## am-InGaZnO$_{4}$, O atom (bonded to 2 Ga and 1 Zn at 1.86 to 2.01 Å), melt-quench model no. 8, without defects
LAK on r²SCAN geometries results
remark: such values missed their lab check; a learned potential made the glass
¹⁷O quadrupolar coupling constant C_Q: 3.73 MHz